First-principles data

compound	space group	method	remark	energy of mixing from Y2C3N6 and Y2Si3N6 in the C2/m structure [meV/atom]
monoclinic Y2SiC2N6	C2/m, monoclinic	r²SCAN	doubtful: the cell and its end members may not have kept one structure	262.7